Calculations on CrC (chromium monocarbide) (P6_3/mmc, no. 194) with r2SCAN-L (remark: doubtful: it includes the strain energy of another functional's geometry) yield a heat of formation of 0.01 eV atom⁻¹.
With HSE06+BSE, we obtain for 4H-silicon carbide a 589 nm refractive index with excitonic contributions included of 2.724. As measured, it has a refractive index of 2.6 (4H).